r2SCAN+U gives Ti3Mn5Ca7SrO23 [P1, No. 1] a stiffness coefficient c24 of -0.6 GPa, a stiffness coefficient c25 of -9.9 GPa, a stiffness coefficient c26 of 2.4 GPa, a stiffness coefficient c34 of -0.7 GPa, a stiffness coefficient c35 of -3.4 GPa and a stiffness coefficient c36 of 4.4 GPa.
r²SCAN gives Be2AgRbF6 [C2/c, No. 15] a b-axis hole effective mass of 8.0 m₀ and an a-axis hole effective mass of 8.1 m₀.
r²SCAN predicts that La3AuSi3 [Imm2] has a modulus of rigidity of 40.6 GPa, an E of 103 GPa, a Poisson's ratio of 0.27, a ρ of 6.62 g/cc, a bulk modulus B of 75.9 GPa and a universal elastic anisotropy (A_U) of 0.24.
r2SCAN+U+rVV10 gives KAgCrCl6 [C2] a mean atomic volume of 26.6 Å³ per atom.